First-principles data

Compound	Symmetry	Case	Functional	Near-Fermi-level density of states (DOS, window half-width ≈ 0.4 eV) [states/eV per atom]
NbMo₃S₆Se₂	No. 6	Sb_Se center (next to 1 Mo and 2 Nb), 1 out of 4	HSE06+D3(BJ)	0.150
Mg₃Zn₅S₃O₂SeTe₂	No. 25	-	MS0	0.069